DFT results

formula; symmetry; system; functional; largest shift of a host atom [Å]
tetragonal BaGaSbF; P4/nmm; neutral N interstitial (Nᵢ), 32-site supercell; DFT-r2SCAN; 0.505